Simulation summary

According to PBEsol, CrZr2NbN4 (No. 12) has a density of electronic states g(E) within roughly 0.2 eV on either side of the Fermi level of 0.479 states/eV per atom, a spin polarization near EF of 21.65 % and a largest local spin magnetic moment μ_spin of 2.144 μB. At the PBEsol level, CrMoAs2 (No. 26) (at 8 gigapascals) shows an average volume per atom of 14 Å3/atom. According to HSE06, VHf2NbO8 (Cmm2) has a largest local spin magnetic moment μ_spin of 1.848 μB. At the EAM (force field) level, TiAg2Al (P4/mmm) (remark: doubtful: it relaxed to a cell whose proportions differ from the given one's by over 8%) shows a lowest optical phonon frequency at Γ (imaginary shown as negative) of 71.53 cm-1. According to r2SCAN+rVV10, Sn2SbTe2Se (Pm) has an average volume per atom of 32 Å3/atom. At the LDA level, FeSnPb (Ima2) (spins ferromagnetic) shows a magnetic moment per atom of 0.8 μ_B/atom. At the LDA level, YCu4Ga (Cmmm) shows a density of electronic states g(E) within roughly 0.2 eV on either side of the Fermi level of 0.475 states/eV per atom. According to HSE06+D3(BJ), C6H4S4 (P21/c) (at 1.5 GPa) has a calculated lowest direct band-gap energy E_dir of 1.973 eV and a hole effective mass (harmonic mean over directions) of 1.700 m_0. At the PET-MAD-S 1.6 (machine-learned potential) level, SnSi7C3Ge5 (No. 160) shows an average volume per atom of 18 Å3/atom. According to vdW-DF2, Sc3NiZn2 (No. 164) (at 9 gigapascals) has a density of electronic states g(E) within roughly 0.2 eV on either side of the Fermi level of 0.722 states/eV per atom. At the MACE-MPA-0 (machine-learned potential) level, HfAu8 (I4/mmm) shows a K0 of 132 GPa. According to HISS, Sn3Ga (Pm-3m) has a calculated bandgap energy of 0.0 eV.